DFT results

HSE06 ΔSCF on r2SCAN+rVV10 geometries run on hydroxylated monoclinic HfO2(-111), with 2.3 terminal OH and 2.3 bridging OH per nm², C atom (in C9H17HfN2O3; bonded to 3 H and N; one of 4 alike) of the adsorbed product of the step O-Hf(C5H5)(NMe2)2* + O3 → O-Hf(NMe2)2(C5H5O3)* (earlier: HfCp(NMe2)3 binds at O-H and loses NMe2 as HNMe2), coverage 0.76 per nm² (remark: its lab check passed, but had no case like this; the product may have lower forms) finished: C 1s core-electron binding energy (CEBE) from the adsorbate-free substrate's vacuum level on a scale anchored to one measured line = 290.10 eV
DFT (PBEsol) run on C on O's site in a stack of amorphous HfO2 between TiN(001) electrodes with 5.2 more O per nm², electrode surface layer at interface 1, local coordination 1×Hf + 1×Ti, areal concentration 8.6×10¹³ cm⁻² (remark: one site in one model; the defect moves or rebonds away from this site; includes a wider rearrangement of the stack; only its sign was checked against measurements) finished: electron Schottky barrier shift (positive if the effective work function rises) = -0.12 eV
RPBE//r2SCAN+rVV10 run on O-adsorbed diamond(100) (θ = 1.0 O/nm², clean starting surface: 2×1, symmetric dimers), reaction 1/2 O2(g) → O(surface), 1.01 nm² surface cell (remark: r2SCAN+rVV10 missed its lab check on metals; r2SCAN+rVV10's magnetism here may be an artefact) finished: mean differential reaction energy over the range from zero to this coverage = -1.90 eV
HISS + transition-state theory with a kT/h prefactor run on an O vacancy near the interface of amorphous HfO2 on amorphous In3GaZn2O8, 0.5 Å into the amorphous In3GaZn2O8 from interface 2, total charge +2, reaction: H in the O vacancy + H on a nearby anion → the vacancy + H2 (remark: one path at one site in one model; not checked against measurements) finished: common logarithm of the forward rate coefficient in s⁻¹, with zero-point correction, at 125 °C = -2.6, common logarithm of the forward rate coefficient in s⁻¹, with zero-point correction, at 400 °C = 4.0
r2SCAN+rVV10 run on a-Y2O3, reaction Y-O + H2O → Y-OH + H-O of one molecule with one Y-O bond, at one 2.18 Å bond picked as typical, with the attacked Y bonded to 6 O, and the leaving O to 5 Y at angles of 85°, 103°, 118° and 150° to the bond (remark: this method missed its lab check on reaction energies; a learned potential made the glass; other bonds change too; the search is unsure in glasses with a metal; the molecule falls apart with no barrier; the attacked bond doesn't fully break) finished: ΔGr (T = 25 °C, pi = 1 bar for every gas) = -0.90 eV, ΔGr (T = 400 °C, pi = 1 bar for every gas) = -0.24 eV, ΔGr (T = 900 °C, pi = 1 bar for every gas) = 0.60 eV
r2SCAN ΔSCF run on hexagonal BN, B antisite on the N site (BN), at the measured lattice, charge 0, atom: N with 3 B at 1.43 to 1.47 Å, 2.6 Å from the defect (remark: such values missed their lab check) finished: N 1s BE shift vs. pristine crystal = -0.26 eV, initial-state contribution to the N 1s core-level shift relative to the perfect crystal = -0.16 eV, final-state contribution to the N 1s core-level shift relative to the perfect crystal = -0.10 eV
B2GP-PLYP-D3(BJ)//ωB97X-D3(BJ) run on dissociative electron attachment to gas-phase In(O)H yielding O⁻ and InH (remark: not checked against measurements) finished: thermochemical onset at 0 K = 2.06 eV
RPBE//rev-vdW-DF2 run on PF3 adsorbed on Mo/N-terminated β-Mo2N(001) (remark: the same calculation in rev-vdW-DF2 missed its lab check; some starts fell apart, so it may be short-lived) finished: ΔE_ads (negative for stable adsorption) = -0.78 eV, formation energy relative to HF(g), PH3(g) and H2(g) = -1.79 eV
DFT (PBEsol) run on pseudomorphic double layer of cobalt on the (111) surface of rhodium (remark: the added element's arrangement is assumed) finished: workfunction = 4.70 eV
PBE0-D3(BJ)//ωB97X-D3(BJ) run on gas-phase electron-impact dissociative ionization Sn(SH)2 + e⁻ → SH⁺ + Sn(SH) + 2e⁻ (remark: not checked against measurements) finished: thermochemical onset at 0 K = 13.46 eV
r2SCAN-D4/SMD//B3LYP-D4 with no outer waters run on aqueous conversion of [Mg(C4H4O6)(H2O)5] (octahedral, singlet, ligand bound by 1 carboxyl O, protonated at alcohol O ×2) to [Mg(C4H4O6)(H2O)4] (octahedral, singlet, ligand bound by 1 alcohol OH and 1 carboxyl O, protonated at alcohol O and coordinated alcohol O), balanced by liquid water; ligand, in any protonation state: L-tartrate (remark: not checked against measurements) finished: standard-state Gibbs free energy change (25 °C) = 7.7 kJ mol⁻¹
DFT (PBEsol) run on Ta at the Mo(110)/TiN(111) coincidence interface with N-terminated TiN, A = 0.98 nm² per solute, coincidence lattice of 14:13 surface meshes, azimuthal rotation 0.8°, TiN strained by 0.2% and -2.7% (remark: the same calculation in r2SCAN missed its lab check; an idealized interface, with no sites tried inside the TiN; the fracture surfaces are metastable) finished: solute-induced change in the work of separation per solute atom in the Rice-Wang model, solute on the TiN side after fracture (negative = embrittling) = -2.11 eV
RPBE//rev-vdW-DF2 run on reaction Ti(N(CH3)2)(Cp)* → Ti(Cp)* + N(CH3)2* on Si-terminated C54-TiSi2(111) (remark: this method puts whole depositions too far uphill) finished: reaction energy for separately adsorbed reactants and products = -0.63 eV
DD-RSH-CAM run on ordered Sc0.125Al0.875N (Cm), Co in an interstitial position (Co_i), alloy with an ordered atomic arrangement (remark: a lower state may be missing; this method missed its lab check on levels) finished: ZPL (h⁺ capture at q = +1) = 3.19 eV, Franck–Condon shift for hole capture at charge +1 = 0.71 eV, mean phonon energy of the q → q + 1 hole-capture transition with q = +1 = 92 meV, lower bound on the HR factor for hole capture at charge +1 = 7.7, classical activation energy for non-radiative capture of a hole by the defect with charge +1 = 2.18 eV, free-to-bound emission peak (radiative hole capture, initial q = +1) = 2.49 eV
ωB97M-V//ωB97X-D3(BJ) run on gaseous FeI2(CO)3, name: tricarbonyldiiodoiron (remark: a ground state's spin is unsure; spin-contaminated; lacks the spin-orbit correction) finished: energy change on relaxation and rearrangement of the cation after vertical ionization = 0.03 eV
r2SCAN + transition-state theory with r2SCAN vibrations run on AlRe2 (I4/mmm), Al excess of 0.2 at.% (remark: this method missed its lab check on diffusion in compounds; the path's top is no true saddle, so the barrier is a little low; a lower path may exist) finished: Ea(Df.u., ∥ c, 300 °C) for net transport of whole formula units, non-tracer = 6.02 eV, lg(D∥c/(cm²/s)) for net, non-tracer transport of complete formula units, T = 100 °C = -81.7, lg(D∥c/(cm²/s)) for net, non-tracer transport of complete formula units, T = 300 °C = -53.4, lg(D∥c/(cm²/s)) for net, non-tracer transport of complete formula units, T = 400 °C = -45.5, D0 for net transport of whole formula units (not tracer), ∥ c = 0.4 cm²/s, ΔV* of the net-transport diffusivity of whole formula units (not tracer), along c = 0.86 atomic volumes